{"compound": "K4CdBi2", "space_group": "R-3m", "method": "HSE06", "computed smallest direct gap [eV]": 0.898}
{"compound": "Al2BiSbO8", "space_group": "Cmmm", "method": "MACE-MPA-0 (machine-learned potential)", "lowest optical phonon at the zone centre (negative if imaginary) [cm⁻¹]": 101.6}
{"compound": "Ti4Ir3", "space_group": "P63/m", "system": "neutral C interstitial, 28-atom cell, Ti-rich", "method": "r²SCAN+SOC", "defect formation energy [eV]": -1.30}
{"compound": "RbNbCl6", "space_group": "R-3", "method": "MS0", "remark": "doubtful", "mean electron mass [electron masses]": 2.81}